Calculated properties

* fcc gold, chromium on a lattice site (CrAu): PBEsol (remark: this method missed its lab check) isotropic principal value of the elastic dipole (positive if it expands the crystal) -2.4 eV
* CsCl-type ruthenium monoaluminide, gallium at the ruthenium position (GaRu): PBEsol (remark: not checked against measurements) isotropic principal value of the elastic dipole (positive if it expands the crystal) 3.9 eV
* sphalerite (zinc(II) sulfide), fluorine at an interstitial site (Fᵢ), in the most stable geometry along its diffusion pathway: r2SCAN (remark: not checked against measurements) isotropic principal value of the elastic dipole (positive if it expands the crystal) (charge -1, Fermi level at the valence band top) 3.4 eV
* nickel disilicide (Fm3̄m, #225), silicon vacancy defect (VSi): r2SCAN (remark: not checked against measurements) isotropic principal value of the elastic dipole (positive if it expands the crystal) -8.8 eV
* aluminium (Fm3̄m, #225), iron on a lattice site (FeAl): PBEsol (remark: this method missed its lab check) isotropic principal value of the elastic dipole (positive if it expands the crystal) -6.8 eV
* Ta (Im-3m), Ir on Ta's site: r2SCAN (remark: the same calculation in PBEsol missed its lab check) isotropic principal value of the elastic dipole (positive if it expands the crystal) -7.0 eV
* bcc Fe (Im-3m), P on Fe's site: PBEsol (remark: the same calculation in RPBE missed its lab check) isotropic principal value of the elastic dipole (positive if it expands the crystal) -1.6 eV
* diamond cubic elemental silicon (Fd3̄m, #227), carbon on a lattice site (CSi), charge-state-specific ground-state geometry: r2SCAN isotropic principal value of the elastic dipole (positive if it expands the crystal) (charge 0) -15.2 eV
* cubic titanium monocarbide, carbon vacancy defect (VC): r2SCAN (remark: not checked against measurements) isotropic principal value of the elastic dipole (positive if it expands the crystal) 1.1 eV
* zinc-blende gallium(III) arsenide, phosphorus at the gallium position (PGa), charge-state-specific ground-state geometry: HSE06 isotropic principal value of the elastic dipole (positive if it expands the crystal) (charge +2, Fermi level at the valence band top) 0.3 eV
* B2 nickel monoaluminide (Pm3̄m, #221), antimony at the aluminum position (SbAl): RPBE (remark: not checked against measurements) isotropic principal value of the elastic dipole (positive if it expands the crystal) 7.9 eV
* zinc-blende SiGe, osmium at the silicon position (OsSi), ordered phase of the alloy, minimum-energy defect configuration at each q: r2SCAN (remark: the same atoms are lower as another defect; not checked against measurements) isotropic principal value of the elastic dipole (positive if it expands the crystal) (charge 0) 0.2 eV
* rock-salt tantalum monocarbide (Fm3̄m, #225), molybdenum at the tantalum position (MoTa): RPBE (remark: not checked against measurements) isotropic principal value of the elastic dipole (positive if it expands the crystal) -2.8 eV
* germanium-I, gallium on a lattice site (GaGe), charge-state-specific ground-state geometry: HSE06 isotropic principal value of the elastic dipole (positive if it expands the crystal) (charge -1, Fermi level at the valence band top) 0.5 eV
* zinc-blende aluminium arsenide (F4̄3m, #216), lithium at an interstitial site (Liᵢ), in the most stable geometry along its diffusion pathway: PBEsol (remark: not checked against measurements) isotropic principal value of the elastic dipole (positive if it expands the crystal) (charge +1, Fermi level at the valence band top) 3.1 eV
* fcc iridium (Fm3̄m, #225), scandium on a lattice site (ScIr): PBEsol (remark: this method missed its lab check) isotropic principal value of the elastic dipole (positive if it expands the crystal) 6.5 eV
* B1 magnesia, zirconium at the magnesium position (ZrMg), charge-state-specific ground-state geometry: HSE06 (remark: not checked against measurements) isotropic principal value of the elastic dipole (positive if it expands the crystal) (charge +2, Fermi level at the valence band top) 10.6 eV
* cubic diamond (C), Mn on C's site, in its lowest form at each charge: DD-r2SCAN isotropic principal value of the elastic dipole (positive if it expands the crystal) (charge -1, Fermi level at the valence band top) 26.5 eV
* face-centered cubic metallic rhodium, chromium on a lattice site (CrRh): PBEsol (remark: this method missed its lab check) isotropic principal value of the elastic dipole (positive if it expands the crystal) -3.7 eV
* 3C-SiC (F-43m), Fe on Si's site, in its lowest form at each charge: r2SCAN (remark: not checked against measurements) isotropic principal value of the elastic dipole (positive if it expands the crystal) (charge -1, Fermi level at the valence band top) 6.0 eV
* rock-salt TiN (Fm-3m), Ag on Ti's site: r2SCAN (remark: not checked against measurements) isotropic principal value of the elastic dipole (positive if it expands the crystal) 11.3 eV
* rock-salt zirconium mononitride, hydrogen at the nitrogen position (HN): RPBE (remark: not checked against measurements) isotropic principal value of the elastic dipole (positive if it expands the crystal) 0.1 eV
* fluorite-type cobalt disilicide (Fm3̄m, #225), ruthenium at the cobalt position (RuCo): RPBE (remark: not checked against measurements) isotropic principal value of the elastic dipole (positive if it expands the crystal) 7.6 eV
* zinc-blende gallium(III) phosphide (F4̄3m, #216), phosphorus vacancy defect (VP), charge-state-specific ground-state geometry: DD-r2SCAN (remark: not checked against measurements) isotropic principal value of the elastic dipole (positive if it expands the crystal) (charge +3, Fermi level at the valence band top) 11.9 eV
* cubic calcium difluoride, vacancy-oxygen pair (VCa–OF), charge-state-specific ground-state geometry: r2SCAN (remark: the supercell may bias an open shell's anisotropy; not checked against measurements) isotropic principal value of the elastic dipole (positive if it expands the crystal) (charge -2, Fermi level at the valence band top) 10.4 eV
* zinc-blende indium(III) phosphide (F4̄3m, #216), phosphorus vacancy defect (VP), charge-state-specific ground-state geometry: r2SCAN isotropic principal value of the elastic dipole (positive if it expands the crystal) (charge +3, Fermi level at the valence band top) 12.2 eV